Calculated properties

fluorinated α-Al<sub>2</sub>O<sub>3</sub>(0001) with 15.3×10¹⁴ F/cm², ligand transfer F* + GeCl4 → Cl* + GeFCl3, which hands Cl to a top Al atom (originally bonded to 3 O and 3 F), 1.37 nm² cell
functional: rev-vdW-DF2//r2SCAN+rVV10
remark: not checked against measurements; a surface atom is also pulled from its site; the product has a lower form
energy of the separated products relative to the separated reactants: 2.62 eV
energy change on desorption of the gaseous product: 0.58 eV

Tc + Tl system (two neutral atoms in free space), lowest electronic state found, relative to the separate atoms
functional: scalar-relativistic LDA
remark: not checked against measurements
energy relative to the separated atoms at R = 0.9 Å: 448.2 eV
energy relative to the separated atoms at R = 1 Å: 280.0 eV

Cd + Ir system (two neutral atoms in free space), lowest electronic state found, relative to the separate atoms
functional: scalar-relativistic r2SCAN
remark: not checked against measurements; lacks spin-orbit coupling, which matters here
energy relative to the separated atoms at R = 1.8 Å: 7.996 eV
energy relative to the separated atoms at R = 2 Å: 2.355 eV
energy relative to the separated atoms at R = 2.2 Å: -0.067 eV
energy relative to the separated atoms at R = 2.4 Å: -0.983 eV

adsorbate-free Ru (0001) facet, Cl atom (in Cl3Si; bonded to Si) of reacted SiCl4 (split into Cl3Si (on Ru) and Cl (on Ru)), coverage 0.99 per nm²
functional: RPBE ΔSCF on r2SCAN+rVV10 geometries
remark: its lab check passed, but had no case like this; other products may be lower
Cl 2p3/2 BE (vs. E<sub>F</sub>, one-point calibration to experiment): 199.08 eV

SiHN(CH3)2 adsorbed on Si/Ti-terminated C54-TiSi2(131) (axes a < b < c)
functional: rev-vdW-DF2
minimum adsorbate–surface N–Ti distance: 2.31 Å
shortest bond from adsorbate Si to surface Si: 2.35 Å
minimum adsorbate–surface Si–Ti distance: 2.66 Å
minimum adsorbate–surface H–Ti distance: 2.04 Å
internal C-N bond length of the adsorbate: 1.48 Å
internal N-Si bond length of the adsorbate: 1.84 Å

a-Si<sub>3</sub>N<sub>4</sub> surface bearing 4.3 NH<sub>2</sub> groups and 4.3 NH groups per nm², reaction N-H* + SiH2I2 → N-SiH2I* + HI, 1.16 nm² cell, gas at 10 Pa
functional: transition-state theory on ωB97M-V//r2SCAN+rVV10
remark: r2SCAN+rVV10 missed its lab check on sticking probabilities; its edge-sharing tetrahedra may be unusually reactive; one patch of a glass that a learned potential made; the adsorbed by-product has given its proton to another atom; the adsorbed molecule has a nearly broken bond; the slab has a lower form
log₁₀ of the net reaction rate per surface site (s⁻¹) at 150 °C, side reactions ignored: 3.8
log₁₀ of the net reaction rate per surface site (s⁻¹) at 250 °C, side reactions ignored: 2.9
log₁₀ of the net reaction rate per surface site (s⁻¹) at 350 °C, side reactions ignored: 2.1
log₁₀ of the net reaction rate per surface site (s⁻¹) at 450 °C, side reactions ignored: 1.5

Al–ligand bond cleavage on Al-terminated Al<sub>3</sub>Ti(110) (Al(CH<sub>3</sub>CH(CH<sub>3</sub>)O)I* → AlI* + CH<sub>3</sub>CH(CH<sub>3</sub>)O*)
functional: harmonic transition-state theory on RPBE//rev-vdW-DF2
remark: the saddle has no imaginary mode on a rigid slab
log10 of the forward rate coefficient in s⁻¹ at 200 °C: 3.6
log10 of the forward rate coefficient in s⁻¹ at 300 °C: 5.2
log10 of the forward rate coefficient in s⁻¹ at 400 °C: 6.3
common logarithm of the rate constant of the back reaction in s⁻¹ per site, at 300 °C and unit coverages: 8.5

vacuum-separated ZrO<sub>2</sub> (001) slab containing 3 cation planes and constructed from the non-centrosymmetric orthorhombic structure (space group Pca2_1), polar axis c, bare, faces named by its polarization as cut
functional: HSE06 on r2SCAN+rVV10 geometries
remark: not checked against measurements
energy of the uncleaved crystal above the bulk monoclinic phase (space group P21/c): 62.7 meV per cation

gas-phase dissociation Ru(allyl)(CO) → Ru(CO) + allyl
functional: r2SCAN-D4//ωB97X-D3(BJ)
remark: not checked against measurements
bond dissociation energy (BDE) at 0 K: 2.78 eV

zinc-blende Ge<sub>0.5</sub>Si<sub>0.5</sub> (space group F-43m, cubic), Si-site Ni, ordered model, neutral
functional: PBEsol
remark: rough, as its electronic state depends on the k-points; the force constants are rough; sensitive to a small gap between the defect's levels
spring constant along the Ni–Ge axis for each of the 4 nearest Ge atoms: 6.7 eV/Å²

calcium monosilicide (space group Cmcm, orthorhombic), Si vacancy defect
functional: PBEsol + dilute-defect thermodynamics with r2SCAN vibrations
remark: the same calculation in r2SCAN missed its lab check on diffusion in compounds
log10 of the equilibrium defect concentration per lattice site at 400 °C in the stoichiometric crystal: -11.3
log10 c<sub>eq</sub> (per lattice site) at 400 °C, Ca-rich by 0.2 at.%: -2.4
log10 c<sub>eq</sub> (per lattice site) at 400 °C, Si-rich by 0.2 at.%: -16.3

purple plague (space group Fm-3m, cubic), (100) slab, fluorite-type structure, 18.0 Å slab, relaxed in the 1×1 cell, cut between atomic planes 1.50 Å apart, with Al outermost on one side and Au on the other
functional: r²SCAN
work function Φ (on the side cut with Al outermost): 4.33 eV
work function Φ (on the side cut with Au outermost): 4.33 eV

hydrogenated a-SiC containing 42 atom % H (Si<sub>40</sub>C<sub>44</sub>H<sub>60</sub> supercell), reaction Si-H + HF → Si-F + H2 of one molecule with one Si-H bond, at one 1.49 Å bond picked for a low transition state, with the attacked Si bonded to H at 1.49, C at 1.85, C at 1.93 and C at 1.97 Å, and the leaving H to 1 Si
functional: PBE0-D3(BJ) on r2SCAN+rVV10 geometries
remark: the glass is a bond-switching model
calculated band gap at Γ of the host cell before the molecule is added: 4.47 eV
calculated cell bandgap at the Γ point with the molecule adjacent, prior to reaction: 4.46 eV
calculated gamma-point energy gap of the simulation cell at the TS geometry: 4.47 eV
calculated HOMO–LUMO gap of the product cell at Γ: 4.48 eV

TiN(100) (clean surface), reaction Mo(NMe2)4 → C8H23MoN4* + H* (by C-H scission, on the surface's metal atoms; Mo(NMe2)4 = tetrakis(dimethylamido)molybdenum) at a full inhibitor layer of acetic acid (bound by AcOH → C2H3O2* + ½ H2; 5.6 per nm²), 1.78 nm² cell
functional: optB88-vdW//r2SCAN+rVV10
remark: not checked against measurements; from a constrained structure, not a true saddle
saddle-point energy relative to the isolated reactants: 2.64 eV
ΔE<sub>TS</sub>, inhibited minus uninhibited surface, each at its best site: 5.31 eV

Si(001)-(2×1) with no spectator adsorbates around the reaction site, reaction BCl* → B* + Cl* (decomposition of an adsorbed fragment; the group's Cl moves to a surface Si atom that is two bonds from its site) bridging the two atoms of one dimer (Si and Si), 2.36 nm² cell
functional: rev-vdW-DF2//r2SCAN+rVV10
remark: r2SCAN+rVV10 missed its lab check on barriers
E<sub>a</sub>: 1.07 eV
energy barrier of the reverse step: 0.55 eV

gaseous PdO⁺, quartet, cation of: palladium monoxide
functional: ωB97X-D3(BJ)
internuclear separation R(Pd–O): 1.779 Å